Computed values

[r2SCAN+U] Y2AlVO6 (space group P2_1/c): avg. Bader charge (Y) = 2.23 e, avg. Bader charge (Al) = 2.59 e, avg. Bader charge (V) = 1.92 e, avg. Bader charge (O) = -1.50 e
[HSE06] Cs3P2 (space group C2/c): size of the largest magnetic moment inside any phosphorus atomic sphere = 0.14 μB